Calculated properties

Q: What does DD-PBE0 give for interstitial O in amorphous In-Ga oxide (In:Ga = 2:1) (at a site where it rests at charge 0 as a peroxide ion, with O bonded to Ga at 1.86 Å, In at 2.17 Å, and O bonded to In at 2.22 Å, In at 2.52 Å) (remark: a learned potential made the glass; not checked against measurements, and a related check on crystals missed; a single hole may be bound too weakly; one site in one model; includes a lasting rearrangement of the glass; a lower form of another sort isn't counted)?
A: The effective correlation energy U is -1.33 eV.

Task: estimate the GGA-PBEsol result for lanthanum-doped HfO₂, monoclinic P21/c polymorph, 6.25% cation-site substitution, 1.56% of O sites vacant as compensation (Hf₃₀La₂O₆₃ SQS supercell, one configuration, matched to the polar phase's (001) plane at +1% biaxial strain, own lowest-energy orientation) (remark: not checked against measurements).
Answer: mean static permittivity (at fixed strain) 19.7, static permittivity normal to the film (at fixed strain, with its long axis along the film's normal and its twofold axis in the film's plane) 16.5, mean optical permittivity 4.96, lowest principal static permittivity (at fixed strain) 16.2, middle principal static permittivity (at fixed strain) 21.2 and highest principal static permittivity (at fixed strain) 21.5

Q: What does r²SCAN give for vacancy-assisted Ru migration in B2 Nb1 [P6/mmm] (on the Nb sublattice, in a pair with one Nb vacancy)?
A: The Bader charge of Ru (at the transition state) is -0.11 e, the magnetic moment of Ru (at the transition state) is 0.0 μB, the relaxation volume (at the transition state) is 2.2 Å³, the shortest Ru-B distance (at the transition state) is 2.13 Å and the shortest Ru-Nb distance (at the transition state) is 2.60 Å.

Q: What does RPBE//r²SCAN+rVV10 give for the reaction O-H* + O-ZnEt* → (O)2Zn* + C2H6 (later ligand exchange; following O-H* + ZnEt2 → O-ZnEt* + C2H6; the grafted Zn is bonded to one O and one OH of the surface) on hydroxylated monoclinic-phase HfO₂ (1̄11), OH site density 2.3 per nm² terminal plus 2.3 per nm² bridging (surface cell area 1.31 nm²) (remark: not checked against measurements)?
A: The reaction energy (to the separated products) is 0.61 eV, the reaction energy (to the separated products, at the best site found) is 0.51 eV, the reaction energy (to the adsorbed products, before desorption) is 0.66 eV and the desorption energy of the gaseous product is -0.05 eV.

Q: What does r²SCAN+rVV10 with HSE06 band edges give for a Zn-for-W substitution (Zn_{W}) in 2H-WSe₂ (dopant-favourable growth limit, (Δμ_Zn, Δμ_W) = (-1.66, -1.83) eV with respect to the elements) (remark: not checked against measurements)?
A: The formation energy with Fermi level at valence band top (charge +1) is 3.82 eV, the formation energy with Fermi level at valence band top (charge 0) is 3.92 eV, the formation energy with Fermi level at valence band top (charge -1) is 4.31 eV, the formation energy with Fermi level at valence band top (charge -2) is 5.42 eV and the formation energy with Fermi level in mid gap is 3.55 eV.

Task: estimate the RPBE result for F at the coincidence interface of Rh(111) with Ta-terminated WC-type TaN(0001) (one solute atom per 1.00 nm², matched at 16:13 surface cells, rotated by 13.9°, TaN strained by 1.5% and 1.5%) (remark: the same calculation in r2SCAN missed its lab check; an idealized interface, with no sites tried inside the TaN; the conductor would break within itself first).
Answer: Rice-Wang change in the work of separation per solute atom (negative if embrittling) (solute on the TaN fracture surface) -3.19 eV

Q: What does transition-state theory on r²SCAN-D4//PBE0-D3(BJ) give for the gas-phase reaction Ca(NMe2)2 → CaH(NMe2) + MeN=CH2 (remark: not checked against measurements; the saddle lies below the separated products)?
A: The log10 of the high-pressure rate constant in s⁻¹ (200 °C) is 0.2, the log10 of the high-pressure rate constant in s⁻¹ (300 °C) is 3.6 and the log10 of the high-pressure rate constant in s⁻¹ (400 °C) is 5.9.

Task: estimate the r²SCAN+rVV10 result for a freestanding (101)-oriented rutile GeO₂ (P42/mnm) film 3 cation layers thick (uncovered surfaces) (remark: not checked against measurements; it may have no barrier to the lower form; only metastable).
Answer: surface stress along the cell's 4.40 Å edge (positive if tensile) -0.90 N/m, surface stress perpendicular to the cell's 4.40 Å edge (positive if tensile) -0.45 N/m and magnitude of the shear surface stress along the cell's 4.40 Å edge 0.00 N/m

Q: What does harmonic transition-state theory on r²SCAN+rVV10//rev-vdW-DF2 give for the surface reaction Ta(NH₂)I₂* → TaI₂* + NH₂* on the N termination of ε-phase TaN(101̄1) (remark: the same calculation in rev-vdW-DF2 missed its lab check on barriers)?
A: The log10 of the forward rate constant in s⁻¹ (200 °C) is 5.6, the log10 of the forward rate constant in s⁻¹ (300 °C) is 6.9, the log10 of the forward rate constant in s⁻¹ (400 °C) is 7.8 and the log10 of the backward rate constant in s⁻¹ (300 °C, per site at unit coverages) is 3.5.

Task: estimate the HSE result for interstitial hydrogen in low-density amorphous InGaZnO₄ (5.53 g/cm³) (simulation cell of 168 atoms, sample ID 6) (remark: a learned potential made the glass; the activation energy is too high, to judge by measurements).
Answer: long-range migration barrier from the deepest site (charge +1) 1.35 eV

Q: What does scalar-relativistic CCSD(T) give for an isolated pair of neutral O and Ir atoms (lowest electronic state found, head-on collision, by centre-of-mass energy) (remark: not checked against measurements; lacks spin-orbit coupling, which matters here)?
A: The distance of closest approach (at 1 eV) is 1.339 Å, the distance of closest approach (at 3 eV) is 1.301 Å, the distance of closest approach (at 10 eV) is 1.211 Å, the distance of closest approach (at 30 eV) is 1.071 Å and the distance of closest approach (at 100 eV) is 0.872 Å.

Q: What does DD-RSH-CAM give for the B interstitial (Bᵢ) in ferroelectric LiNbO₃ [R3c] (remark: a lower state may be missing; a less sure level; this method missed its lab check on levels)?
A: The zero phonon line (hole capture at charge +2) is 4.92 eV, the relaxation energy (hole capture at charge +2) is 0.84 eV, the mean phonon energy (hole capture at charge +2) is 100 meV, the lower bound on the Huang Rhys factor (hole capture at charge +2) is 8.3, the classical barrier to nonradiative capture (hole capture at charge +2) is 4.99 eV and the emission peak if radiative (hole capture at charge +2) is 4.09 eV.

Task: estimate the r²SCAN+rVV10//rev-vdW-DF2 result for CHC on Hf/N-terminated HfN(100) (remark: the same calculation in rev-vdW-DF2 missed its lab check; the program warned about an electronic state).
Answer: formation energy (against CH4(g) and H2(g)) 3.15 eV

Task: estimate the PBEsol on r²SCAN geometries result for borosilicate glass (4 B : 15 Si) with a single Ga interstitial (defect charge +2, EF at mid-gap, mean over cells (lowest-energy site in each)) (remark: not checked against measurements; the glass is a bond-switching model).
Answer: solution energy (against bulk Ga) 4.51 eV and solution energy (against a free Ga atom) 1.45 eV

Q: What does transition-state theory on r²SCAN+rVV10 give for a single W adatom on W(110) with Si in a quarter of its top layer (remark: not checked against measurements; the added element's arrangement is assumed)?
A: The rate per path of hopping in the easiest direction (25 °C) is 1.7e-12 s⁻¹, the rate per path of hopping in the easiest direction (100 °C) is 1.3e-07 s⁻¹, the rate per path of hopping in the easiest direction (250 °C) is 0.049 s⁻¹ and the rate per path of hopping in the easiest direction (400 °C) is 60 s⁻¹.

Q: What does PBEsol on HSE06 geometries give for a vacancy–O defect pair (v_{Si}–O_{C}) in 3C-SiC (3C polytype, charge -1, spin 1/2, about Cs symmetry, nucleus: O with 3 Si at 1.83 Å, part of the defect, 3.5 Å from the atom with the most spin) (remark: not a gapped ground state in this method)?
A: The isotropic ¹⁷O hyperfine coupling a is 13.1 MHz, the axial ¹⁷O hyperfine coupling b (A∥ = a + 2b) is -0.22 MHz, the quadrupole coupling eQVzz/h of ¹⁷O is 6.86 MHz and the net spin on the atom (in its Voronoi cell) is 0.001 electrons.

Q: What does PBE0-D3(BJ)//ωB97X-D3(BJ) give for the gas-phase ion-pair formation e⁻ + Hf(SiH3)(OMe)3 → Hf(SiH3)(OMe)2⁺ + OCH3⁻ + e⁻ (remark: not checked against measurements)?
A: The thermochemical threshold energy at 0 K is 9.89 eV.

Q: What does ωB97X-D3(BJ) give for gaseous SbH2F⁺ (doublet, rearranged, cation of: fluorodihydridoantimony)?
A: The Hirshfeld charge on the Sb atom is 0.96 e, the Hirshfeld charge on each H atom is 0.10 e, the Hirshfeld charge on the F atom is -0.16 e, the Hirshfeld spin population on the Sb atom is 0.90, the Hirshfeld spin population on each H atom is 0.01 and the Hirshfeld spin population on the F atom is 0.07.

Q: What does RPBE at r²SCAN's lattice give for a H–Y defect pair (Hᵢ–Y_{Hf}) in ordered Hf₀.₅Zr₀.₅O₂ [Pc] (polar orthorhombic phase, Hf and Zr in alternate (001) planes, charge -2, C1 symmetry, local vibrational mode: the highest of 3)?
A: The harmonic wavenumber is 1477 cm-1.

Q: What does RPBE//rev-vdW-DF2 give for H2 adsorbed on Ru(10-11) (remark: the same calculation in rev-vdW-DF2 missed its lab check; some starts fell apart, so it may be short-lived)?
A: The adsorption energy (negative if bound) is -0.32 eV.

Q: What does DLPNO-CCSD(T)/CBS//B3LYP-D4 plus ωB97M-V/SMD solvation with no outer waters and a literature proton hydration energy give for the aqueous-phase deprotonation step [Ta(C₂H₃O₂)(OH)₄(H₂O)] → [Ta(C₂H₃O₂)(OH)₅]⁻ + H⁺ (ligand, in any protonation state: acetate) (remark: the same calculation in ωB97M-V/SMD missed its lab check; the method's mean absolute error on like measurements is 4.4 log units)?
A: The pKa at 25 °C is 6.4.

Task: estimate the r²SCAN + T-matrix and Boltzmann transport result for Hf on Si's site in zinc-blende GeSi [F-43m] (ordered model, neutral) (remark: this method missed its lab check; the real, disordered material conducts heat much less well).
Answer: threshold defect concentration (lowering the lattice thermal conductivity at 300 K by 10%) 4.3e+17 cm⁻³ and threshold defect concentration (lowering the lattice thermal conductivity at 300 K by 50%) 1.4e+19 cm⁻³

Q: What does rev-vdW-DF2//r²SCAN+rVV10 give for the reaction [C6H4N3]* + MoO2Cl2 → Cl* + [C6H4N3]MoO2Cl at a full inhibitor layer of benzotriazole (bound by benzotriazole + OH* → C6H4N3* + H2O; 3.6 per nm²), less one molecule per cell, on non-crystalline Al₂O₃ with 7.2 surface OH groups per square nanometer (1.11 nm² surface unit cell) (remark: not checked against measurements; one patch of a glass that a learned potential made; the slab has a lower form)?
A: The reaction energy (from the separated reactants to the adsorbed products) is -0.03 eV and the reaction energy (from the separated reactants to the separated products) is 0.80 eV.

Q: What does HSE06//r²SCAN+rVV10 give for β-Si3N4(0001) with 6.0 Si-H and 6.0 NH per nm² (remark: a thin slab's edges, which may be those of its other face)?
A: The valence band maximum relative to the vacuum level is -5.73 eV.

Task: estimate the r²SCAN+rVV10//rev-vdW-DF2 result for the reaction Mo(N(CH3)2)2* + O* → Mo(CH3NCH2)(N(CH3)2)* + OH* on Mo(321) (remark: the same calculation in rev-vdW-DF2 missed its lab check).
Answer: activation barrier from the separately adsorbed reactants 1.21 eV

Task: estimate the a collision-limit estimate on ωB97M-V//PBE0-D3(BJ) result for the gas-phase reaction BMe2Cl → BMe2 + Cl (remark: not checked against measurements).
Answer: log10 of an upper bound on the high-pressure rate constant in s⁻¹ (200 °C) -40.9, log10 of an upper bound on the high-pressure rate constant in s⁻¹ (300 °C) -30.7 and log10 of an upper bound on the high-pressure rate constant in s⁻¹ (400 °C) -23.5

Q: What does rev-vdW-DF2 give for SiHCl₃(ad) → SiCl₃(ad) + H(ad) on Co/Si-terminated CoSi(100) precovered with 7.7 × 10¹⁴ O atoms/cm² (1.17 nm² surface supercell) (remark: this method missed its lab check on clean surfaces' barriers; the layer has a lower arrangement that the search missed; the surface itself rearranges; counts from the reactant's rearranged layer; the barrier may be too low, as DFT didn't follow the whole path; it binds differently on the clean surface; the clean surface's value is doubtful)?
A: The energy of the transition state less that on the clean surface, both relative to the gas is 0.59 eV.

Q: What does LDA give for a bilayer of MoSSe (S-Mo-Se from the bottom) on MoSe2 in AbA AcA stacking (anion positions in capital letters, lowest plane first, strained to remove the lattice mismatch) (remark: not checked against measurements)?
A: The energy relative to AbA BaB stacking is 74.03 meV per unit cell, the interlayer spacing between the facing atomic planes is 3.659 Å and the electrostatic potential step (vacuum above minus below) is 639.2 mV.

Task: estimate the ωB97M-V//r²SCAN+rVV10 result for the reaction OH* + BuSH → SBu* + H2O (BuSH = butanethiol) on (101) face of α-cristobalite (SiO₂) bearing 4.9 single silanol groups per square nanometer (1.63 nm² surface unit cell) (remark: not checked against measurements; the gaseous product is hardly bound there).
Answer: reaction energy (from the separated reactants to the adsorbed products) 0.38 eV

Q: What does harmonic transition-state theory on RPBE//rev-vdW-DF2 give for the dissociation of adsorbed CH₂CHCH₂O into adsorbed CH₂CHCHO and H on Rh(111)?
A: The log10 of the forward rate constant in s⁻¹ (200 °C) is 11.7, the log10 of the forward rate constant in s⁻¹ (300 °C) is 11.9, the log10 of the forward rate constant in s⁻¹ (400 °C) is 12.1 and the log10 of the backward rate constant in s⁻¹ (300 °C, per site at unit coverages) is 6.1.

Q: What does a collision-limit estimate on PBE0-D3(BJ) give for the gas-phase reaction Lu(NEt2)3 → Lu(NEt2)2 + NEt2 (remark: not checked against measurements)?
A: The log10 of an upper bound on the high-pressure rate constant in s⁻¹ (200 °C) is -16.8, the log10 of an upper bound on the high-pressure rate constant in s⁻¹ (300 °C) is -10.3 and the log10 of an upper bound on the high-pressure rate constant in s⁻¹ (400 °C) is -5.7.

Q: What does r²SCAN give for an O atom (bonded to 1 In, 2 Ga and 1 Zn; 3.13 Å from the defect) at interstitial H (charge -1; as H on metal; nearest metals In at 1.9 Å, In at 2.0 Å, Zn at 2.5 Å, Ga at 2.7 Å and Zn at 3.1 Å) in amorphous In-Ga-Zn oxide (In:Ga:Zn = 2:2:1) (remark: such values missed their lab check; a learned potential made the glass; usually not the lowest form at this charge; includes a lasting rearrangement of the glass)?
A: The quadrupole coupling C_Q of ¹⁷O is -2.40 MHz and the field-gradient asymmetry η is 0.38.